At the r²SCAN on HSE06 geometries level, the point defect Pt_Al in wurtzite AlN (P6₃mc, no. 186) (charge state -2, total spin 1/2, approximate point group C1) shows a total net spin on aluminum atoms of 0.06 electrons, a total net spin on nitrogen atoms of 0.36 electrons and a total net spin on platinum atoms of 0.59 electrons. At the HSE level, the (Mg_Al–Y_Al) defect complex in α-Al₂O₃ (R-3c, no. 167) (charge state 0, total spin 1/2, approximate point group C1) shows a total net spin on aluminum atoms of -0.01 electrons, a total net spin on magnesium atoms of 0.00 electrons, a total net spin on oxygen atoms of 1.01 electrons and a total net spin on yttrium atoms of 0.01 electrons.